LAK on r²SCAN geometries gives an In atom (bonded to 5 O at 2.03 to 2.54 Å) in amorphous InGaZnO4 of low density (5.24 g/cm³) (defect-free, quenched sample 8) (remark: such values missed their lab check, which had only other elements; a learned potential made the glass) a C_Q (e²qQ/h) of ¹¹⁵In of -259 MHz.